DFT results

When W substituting for one Si atom at a depth of 2.8 Å in Si/Ti-terminated C54-TiSi$_2$(131) (lattice parameters a < b < c) is calculated with rev-vdW-DF2, the height of W above the clean surface's top atoms is -2.98 Å, the displacement of W from the lattice site is 0.26 Å, the distance from W to the nearest Si is 2.59 Å, the distance from W to the nearest Ti is 2.60 Å, the Bader charge of W is -0.30 e and the largest displacement of a host atom is 0.19 Å.